Computed values

Fm-3m TbAs(100)/Fm-3m CaS(100) stack by r2SCAN+rVV10 with HSE06 band edges (remark: this method failed a lab check: a barrier's change between two metals on one substrate; 4f levels left out) → electron injection barrier 1.11 eV, hole injection barrier 2.28 eV
Pnma CaSnO3(001) on R3m BaTiO3(11-20) by r2SCAN+rVV10 → W_sep 2.78 J m-2, shortest film–substrate distance 2.04 Å, dipole-induced potential shift at the interface 0.434 eV
TaPtBe [Pnma] by a learned potential, on a structure that the potential relaxed and DFT didn't → MLIP-relaxed volume (no DFT relaxation) 13.29 Å³ per atom, MLFF formation energy E_form of the MLFF-optimised structure without DFT re-optimisation -0.645 eV atom⁻¹, ΔE_MLIP vs. competing phases (MLIP-relaxed, not DFT-relaxed) -13 meV atom⁻¹
Mo0.5W0.5Se2 on HfSeS by r2SCAN+rVV10 with HSE06 band edges (remark: this method failed a lab check: barrier for holes) → ΔEv (bottom layer relative to the top layer) -0.671 eV
Im-3m Cs(110)/R-3m B(11-20) stack, lattice match 2 by r2SCAN+rVV10 with HSE06 band edges (remark: this method failed a lab check: a barrier's change between two metals on one substrate) → electron injection barrier 1.96 eV, hole injection barrier 0.0962 eV
NaTa₀.₅Sb₀.₅O₃–PbTiO₃ heterointerface, coherently strained to (001)-oriented NdGaO₃ by a dielectric-dependent hybrid with spin–orbit coupling → ΔEv (first layer relative to the second layer) -1.99 eV, calculated bandgap of the first layer 5.50 eV, calculated bandgap of the second layer 2.31 eV
P4₂/mnm IrO₂(110)/I4/mmm In(001) by r2SCAN+rVV10 → W_sep 2.67 J m-2, shortest film–substrate distance 2.18 Å, contact potential difference (CPD) 2.19 eV
L12 Ni3Ge [Pm-3m] by r2SCAN → ρ_calc 9.37 g/cm³, energy above the convex hull of competing phases -37 meV atom⁻¹, cohesive energy Ec 4.70 eV atom⁻¹, total density of states (TDOS) at EF 0.53 per eV per atom
P4₁32 Ta₃Al₂C(100)/Fm-3m SrO(100) by r2SCAN+rVV10 (remark: this method failed a lab check: work of separation) → W_sep 1.81 J m-2
Fm-3m NaF(100) on I4/mmm Ba2ZnN2(001) by r2SCAN+rVV10 with HSE06 band edges → ΔEv (film relative to the substrate) -6.43 eV, ΔEc (film relative to the substrate) 1.23 eV
NiAl(110) on TiO2-ended BaTiO3(001) (cubic perovskite structure) by r2SCAN+rVV10 → interfacial spacing d 2.02 Å
Fm-3m LiCl(100)/F-43m InAs(110) by r2SCAN+rVV10 with HSE06 band edges → ΔEv (film relative to the substrate) -2.72 eV, ΔEc (film relative to the substrate) 4.88 eV